Simulation summary

PBEsol run on tetragonal ordered RbBa0.5Sr0.5Sb [P-4m2, #115] finished: bulk modulus B0 = 20 GPa
HSE06 run on monoclinic BaSr2Zn3O6 [C2, #5] finished: bulk modulus B0 = 96 GPa
r²SCAN run on tetragonal ZrMo5 [P4/mmm, #123] finished: bulk modulus B0 = 222 GPa
HISS run on rhombohedral Ca2Pd3Si [R-3m, #166] finished: bulk modulus B0 = 97 GPa
PBEsol run on InBiTe2 [R-3m] finished: bulk modulus B0 = 38 GPa
PET-OMAD-S+D3(BJ) (machine-learned potential) run on BeZnGe2P2As2 [P1] finished: bulk modulus B0 = 81 GPa
WC run on cubic MgInBi [F-43m, #216] finished: bulk modulus B0 = 40 GPa
PBEsol run on WIr2Si2 [P-3m1] finished: bulk modulus B0 = 242 GPa
HSE06 run on monoclinic NiCu2Sn4 [C2/m, #12] finished: bulk modulus B0 = 86 GPa
Stillinger-Weber (force field) run on tetragonal Hg5Zn2Se7 [I-4m2, #119] finished: bulk modulus B0 = 55 GPa
HSE06+D3(BJ) run on tetragonal VWO5 [P4/n, #85] finished: bulk modulus B0 = 30 GPa
PBEsol run on tetragonal La3Ga [I4/mmm, #139] finished: bulk modulus B0 = 44 GPa
AFQMC run on cubic CaO [Pm-3m, #221] finished: bulk modulus B0 = 124 GPa; vs measured: bulk modulus 130 GPa (B2, 298 K, high-pressure phase, extrapolated to zero pressure, X-ray compression)
PBEsol run on orthorhombic TaTi2W2Mo [Amm2, #38] finished: bulk modulus B0 = 215 GPa
PBEsol run on Au2Cu2SnSb [I4mm] finished: bulk modulus B0 = 109 GPa
MACE-MPA-0 (machine-learned potential) run on trigonal Ta3MoGe2C2 [P3m1, #156] finished: bulk modulus B0 = 212 GPa
MACE-MPA-0 (machine-learned potential) run on tetragonal CaRhAlSi2 [I-4m2, #119] finished: bulk modulus B0 = 114 GPa
PET-OMAD-S (machine-learned potential) run on monoclinic ordered BaZn0.5Cd1.5AlSi [C2, #5] finished: bulk modulus B0 = 54 GPa
PBEsol run on orthorhombic Mo4W3Al [Pmmm, #47] finished: bulk modulus B0 = 266 GPa
PBEsol run on orthorhombic ordered Ga0.2In0.8P0.4As0.6 [Imm2, #44] finished: bulk modulus B0 = 62 GPa
WC run on NbMo3 [Fm-3m] finished: bulk modulus B0 = 252 GPa
PBEsol run on Cu2MgSiS4 [I-42m] finished: bulk modulus B0 = 84 GPa
rVV10 run on rhombohedral H6S2IBr [R3m, #160] finished: bulk modulus B0 = 15 GPa
LDA run on Cs3ReO4 [I-42m] finished: bulk modulus B0 = 36 GPa
MACE-MPA-0 (machine-learned potential) run on trigonal In4Al2As3Sb3 [P3m1, #156] finished: bulk modulus B0 = 48 GPa
PET-OMAD-S+D3(BJ) (machine-learned potential) run on rhombohedral Y2SSe2 [R-3m, #166] finished: bulk modulus B0 = 47 GPa
r²SCAN run on monoclinic In6NbSbTe4 [C2/m, #12] finished: bulk modulus B0 = 34 GPa
LDA run on hexagonal RbCaCO3F [P-6m2, #187] finished: bulk modulus B0 = 67 GPa
PBEsol run on tetragonal Sc2NiTl [P4/mmm, #123] finished: bulk modulus B0 = 91 GPa
PBEsol run on In3Ga2P2As3 [R3m] finished: bulk modulus B0 = 64 GPa
PBEsol run on W2Ru3Pt3 [P-6m2] finished: bulk modulus B0 = 334 GPa
PBEsol run on tetragonal SrPd2SiAs [I4mm, #107] finished: bulk modulus B0 = 103 GPa